When a (010) slab of LaYIrGa intermetallic (≈10-Å-thick layer with the outermost Ga substituted by Sn, indices in the ordered crystal's lattice basis) is calculated with HISS+SOC, the work function is 3.16 eV.